Computed values

Task: estimate the r2SCAN result for O diffusing along the (10-11)[1-210] STGB of hcp Ti (remark: this method missed its lab check).
Answer: energy of O in the substitutional position above its ground-state configuration there 2.01 eV and interstitial O energy relative to the most stable O site there 0.00 eV